amorphous gallium zinc oxide with an atomic Ga:Zn ratio of 2:1, Ga atom (neighbours O at 1.85, 1.92, 1.93, 1.93 and 2.07 Å; nearest metal Ga at 2.88 Å; 2.37 Å from the defect) at interstitial H (charge +1; as a hydroxyl; nearest metals Zn at 2.4 Å, Ga at 2.4 Å, Ga at 2.5 Å, Zn at 2.6 Å and Ga at 2.7 Å) | HSE06 ΔSCF on r2SCAN geometries (remark: not checked against measurements; a learned potential made the glass; without the cell's charged background, about 0.2 eV higher per unit of positive charge) | Ga 2p core-level shift (CLS) from the mean Ga binding energy in the pristine film: -0.05 eV
amorphous phase of In-Ga-Zn-O with 2:1:1 cation stoichiometry, metal with a share of the trapped electrons at an O vacancy holding one H (charge -1; with two electrons trapped on metals) | r2SCAN ΔSCF (remark: not checked against measurements; a learned potential made the glass; without the cell's charged background, about 0.2 eV higher per unit of positive charge; most sites may ionize in a larger cell; some sites aren't minima in HSE06; some sites include a lasting rearrangement of the glass; most sites are probably less stable than at charge +1) | avg. ΔBE(Ga 2p) (21 Ga sites, vs. mean Ga BE of the defect-free film): -0.45 eV | Ga 2p BE shift vs. the defect-free film's Ga mean (lowest of 21 Ga sites): -1.08 eV | Ga 2p core-level binding energy shift relative to the Ga average in the defect-free film (maximum over 21 sites where the atom is Ga): 0.02 eV | average Ga 2p binding energy shift of the 16 Ga atoms coordinated by 3 O, with respect to the Ga average in the defect-free film: -0.52 eV | average Ga 2p binding energy shift of the 3 Ga atoms coordinated by 4 O, with respect to the Ga average in the defect-free film: -0.22 eV | avg. ΔBE(In 3d) (33 In sites, vs. mean In BE of the defect-free film): -0.49 eV
amorphous In-Ga oxide (In:Ga = 1:5), Ga atom (with a share of the trapped electrons; neighbours O at 1.90, 1.95 and 2.04 Å; nearest metal In at 2.66 Å; 2.61 Å from the defect) at interstitial H (charge -1; as a hydroxyl; nearest metals Ga at 2.4 Å, Ga at 2.6 Å, Ga at 2.7 Å, Ga at 2.7 Å and Ga at 2.8 Å) | HSE06 ΔSCF on r2SCAN geometries (remark: not checked against measurements; a learned potential made the glass; metals trap two of the electrons, and in HSE06 such forms are almost never as stable as charge +1; without the cell's charged background, about 0.2 eV higher per unit of positive charge) | Ga 2p core-level shift (CLS) from the mean Ga binding energy in the pristine film: -0.15 eV
amorphous In-Ga-Zn oxide (In:Ga:Zn = 1:2:1), Ga atom (neighbours O at 1.83, 1.84 and 1.84 Å; H at 1.60 Å; nearest metal Zn at 2.93 Å; 1.6 Å from the defect) at an O vacancy holding two H (charge 0; as two H on metals; the missing O was bonded to 2 Ga and 1 Zn; nearest metals Zn at 1.7 Å, Ga at 1.9 Å, Ga at 2.1 Å, Ga at 3.1 Å and Zn at 3.3 Å) | r2SCAN ΔSCF (remark: not checked against measurements; a learned potential made the glass) | Ga 2p core-level shift (CLS) from the mean Ga binding energy in the pristine film: 0.25 eV
amorphous Ga2O3, Ga atom (neighbours O at 1.81, 1.84, 1.85 and 1.87 Å; nearest metal Ga at 3.02 Å; 3.94 Å from the defect) at an O vacancy (charge +2; the missing O was bonded to 3 Ga; nearest metals Ga at 2.4 Å, Ga at 2.5 Å, Ga at 2.7 Å, Ga at 3.1 Å and Ga at 3.7 Å) | LAK ΔSCF on r2SCAN geometries (remark: not checked against measurements; a learned potential made the glass; includes a lasting rearrangement of the glass; without the cell's charged background, about 0.2 eV higher per unit of positive charge) | Ga 2p core-level shift (CLS) from the mean Ga binding energy in the pristine film: -0.38 eV
amorphous gallium zinc oxide with an atomic Ga:Zn ratio of 5:1, Ga atom (neighbours O at 1.82, 1.83, 1.87 and 1.92 Å; nearest metal Ga at 2.98 Å; 2.06 Å from the defect) at an O vacancy (charge +2; the missing O was bonded to 3 Ga; nearest metals Ga at 2.0 Å, Ga at 2.1 Å, Ga at 2.7 Å, Ga at 2.9 Å and Ga at 3.3 Å) | HSE06 ΔSCF on r2SCAN geometries (remark: not checked against measurements; a learned potential made the glass; includes a lasting rearrangement of the glass; without the cell's charged background, about 0.2 eV higher per unit of positive charge) | Ga 2p core-level shift (CLS) from the mean Ga binding energy in the pristine film: 0.67 eV
amorphous phase of In-Ga-Zn-O with 2:1:2 cation stoichiometry, Ga atom (neighbours O at 1.82, 1.82, 1.90 and 1.95 Å; nearest metal Ga at 2.79 Å; 1.64 Å from the defect) at an O vacancy (charge +2; the missing O was bonded to 2 In, 1 Ga and 1 Zn; nearest metals Ga at 1.6 Å, Zn at 1.9 Å, In at 2.5 Å, In at 2.7 Å and In at 3.3 Å) | HSE06 ΔSCF on r2SCAN geometries (remark: not checked against measurements; a learned potential made the glass; includes a lasting rearrangement of the glass; without the cell's charged background, about 0.2 eV higher per unit of positive charge) | Ga 2p core-level shift (CLS) from the mean Ga binding energy in the pristine film: 0.58 eV
a-Al2O3 on a-InGaZnO4, Ga atom (bonded to 5 O at 1.86 to 2.00 Å; 2.7 Å from the defect's centre; 0.8 Å into the amorphous InGaZnO4 from the interface) at an O vacancy with added S (charge +6; 2.3 Å into the amorphous InGaZnO4 from the interface) in a stack | r2SCAN ΔSCF on HSE06 geometries (remark: atoms' shifts narrowly missed their lab check; one small model of the interface; includes a wider rearrangement of the stack; an unsure alignment; atoms move off their sites; the passivant doesn't stay bonded at the defect) | Ga 2p core-level shift relative to the same atom in the defect-free structure: 1.28 eV